Computed values

Formula	Space group	Method	Remark	Calculated absorption threshold measured from the band-gap energy [eV]	Lowest photon energy with direct absorption coefficient α_dir ≥ 10 μm⁻¹ [eV]	Direct absorption coefficient at 589 nm [per μm]	η_max of an ideal 0.5 μm thick solar cell (direct transitions only) [%]
BiCuP2Se6	R-3	r2SCAN shifted to the HSE06 gap + SOC	-	0.22	2.15	6.5	20.7
CuKSe3Th	Cmcm	r2SCAN+rVV10 shifted to the HSE06 gap	-	0.45	3.51	0.00	5.3
KLiTe3U	Cmcm	r2SCAN+rVV10 shifted to the HSE06 gap	-	0.24	2.09	12	20.2
AgGaSe4Sn	I-4	r2SCAN+rVV10 shifted to the HSE06 gap	-	0.03	2.64	3.2	24.6
FFrI2	P4/mmm	r2SCAN+rVV10 shifted to the HSE06 gap	-	1.29	3.56	0.00	3.0
Mg3N6Ti2Zr	C2/m	r2SCAN shifted to the HSE06 gap	-	1.23	2.92	0.00	4.9
AgBaF6	P-1	r2SCAN shifted to the HSE06 gap	-	0.07	2.60	0.00	9.7
MnMo2S4	C2/m	r2SCAN shifted to the HSE06 gap	-	0.02	1.28	25	32.2
Ho2HfS5	Pnma	r2SCAN shifted to the HSE06 gap	4f levels left out	0.51	3.27	0.12	11.0
Ga2MgTe4	P-42m	r2SCAN+rVV10 shifted to the HSE06 gap	-	0.15	2.44	4.7	27.6
Ca2MoO6Zr	P-1	r2SCAN+U shifted to the HSE06 gap	-	1.98	3.49	0.46	6.7
AmO3Ra	R-3c	r2SCAN shifted to the HSE06 gap	-	0.39	2.88	0.00	5.6
AgCl8Na2Sb	P2/m	r2SCAN+rVV10 shifted to the HSE06 gap	-	0.39	1.34	3.0	15.8
SmPaSe4	C2/m	r2SCAN+rVV10 shifted to the HSE06 gap	4f levels left out	0.35	2.68	0.30	15.7
Ag3AsSe3	C2/c	r2SCAN shifted to the HSE06 gap	-	0.11	2.45	0.45	18.9
NaO6Pb2Sc	R3	r2SCAN shifted to the HSE06 gap	-	0.07	2.67	1.3	19.8
Fe(C4H4N8)(SCN)2·2H2O	P-1	r2SCAN+rVV10 shifted to the HSE06 gap	-	0.07	1.92	35	14.0
Mn3O24P6Sn	P1	r2SCAN+U shifted to the HSE06 gap	-	0.02	0.84	7.7	24.7
Y2Br2F	C2/m	r2SCAN+rVV10 shifted to the HSE06 gap	-	0.15	1.36	27	27.7
Sr2Ca2Bi2Se	I4/mmm	r2SCAN+rVV10 shifted to the HSE06 gap	-	0.20	1.59	23	26.5
Br6In2KTi	P-1	r2SCAN+U+rVV10 shifted to the HSE06 gap	-	0.29	3.89	0.00	8.6
CsSe2Ti	C2/c	r2SCAN+rVV10 shifted to the HSE06 gap	-	0.15	3.10	0.53	12.0
RaSrPo2	R-3m	r2SCAN+rVV10 shifted to the HSE06 gap	-	0.09	2.64	0.00	15.8
Ba3Sr2Sb3	P63/mcm	r2SCAN+rVV10 shifted to the HSE06 gap	-	0.46	1.80	19	11.3